We ran HISS on near-interfacial O_i defect in an a-Al$_2$O$_3$/a-InGa$_3$Zn$_2$O$_8$ stack (0.9 Å into the amorphous InGa3Zn2O8 from interface 2, bonded to 1 Al + 1 Ga + 1 O at charge +2, bonded to 1 Ga + 1 In + 1 Zn at charge -2) (remark: one site in one model; the same calculation in HSE06 missed its lab check) and found that its +2/0 trap level above the valence band edge of amorphous InGa$_3$Zn$_2$O$_8$ is 1.28 eV.